{"formula": "monoclinic HfO2", "sg": "P21/c", "case": "interstitial H next to interstitial N, net spin 0 μB at charge 0 and 1 μB at charge -1", "xc": "HSE", "remark": "one charge is never the lowest (negative U)", "total mass-weighted distortion ΔQ (0/-1) [amu^½ Å]": 3.94, "maximum atomic displacement between charge states 0 and -1 [angstrom]": 0.43}